Zn$_5$S$_3$SeTe (space group R3m, rhombohedral), under biaxial strain of +3% in the (10$\bar{1}$0) plane, other dimensions fixed
functional: Stillinger-Weber (force field)
strain energy: 23.69 meV per atom
average in-plane stress (σ$_{xx}$ + σ$_{yy}$)/2 (tensile > 0): 5.153 GPa

YScAlN$_3$ (space group P3m1, trigonal), +1.6% [1$\bar{1}$00] uniaxial strain
functional: PET-OMAD-S (machine-learned potential)
strain energy: 2.359 meV per atom
uniaxial stress σ (positive in tension): 4.113 GPa

PbSnSSe (space group P2/m), -0.8% biaxial strain in the (010) plane
functional: r²SCAN
strain energy: 1.108 meV per atom
average in-plane stress (σ$_{xx}$ + σ$_{yy}$)/2 (tensile > 0): -0.832 GPa

Mg$_3$ZnTe$_4$ (space group P$\bar{4}$3m, cubic), (111) in-plane biaxial strain of +3%
functional: PET-OMAD-S (machine-learned potential)
strain energy: 11.74 meV per atom
average in-plane stress (σ$_{xx}$ + σ$_{yy}$)/2 (tensile > 0): 1.921 GPa

Hg$_4$CdSeTe$_4$ (space group R3m, rhombohedral), sheared by +1.2% between the [11$\bar{2}$0] and [0001] axes
functional: PET-OMat-S+D3(BJ) (machine-learned potential)
strain energy: 0.143 meV per atom
shear stress σ$_s$: 0.122 GPa

CsTiO$_6$Cl (space group P312, trigonal), (0001) in-plane biaxial strain of +1.2%
functional: LDA
strain energy: 2.961 meV per atom
average in-plane stress (σ$_{xx}$ + σ$_{yy}$)/2 (tensile > 0): 2.977 GPa

anti-CdI2-type Ti$_2$O (space group P$\bar{3}$m1, trigonal), +2% [1$\bar{1}$00] uniaxial strain
functional: SevenNet-l3i5 (machine-learned potential)
strain energy: 4.074 meV per atom
uniaxial stress σ (positive in tension): 5.324 GPa

Fe$_3$Ga (space group Immm, orthorhombic), -1% [010] uniaxial strain
functional: PET-OMat-S (machine-learned potential)
remark: doubtful: it relaxed to a cell whose proportions differ from the given one's by over 8%
strain energy: 0.074 meV per atom
uniaxial stress σ (positive in tension): -0.157 GPa

TiAu$_4$ (space group I4/m, tetragonal), under biaxial strain of +2.4% in the (110) plane, other dimensions fixed
functional: EAM (force field)
strain energy: 18.09 meV per atom
average in-plane stress (σ$_{xx}$ + σ$_{yy}$)/2 (tensile > 0): 6.493 GPa

Cd$_2$Sn$_2$AsSb$_3$ (space group C2, monoclinic), +3% [100] uniaxial strain
functional: GAM
strain energy: 3.751 meV per atom
uniaxial stress σ (positive in tension): 1.178 GPa

SrAgO$_2$ (space group C2/m, monoclinic), +2.4% [001] uniaxial strain
functional: LDA
strain energy: 2.186 meV per atom
uniaxial stress σ (positive in tension): 2.124 GPa

antiperovskite Sr3SnO (space group Pm-3m), +1.6% uniaxial strain along [001]
functional: optPBE-vdW
strain energy: 1.562 meV per atom
uniaxial stress σ (positive in tension): 1.213 GPa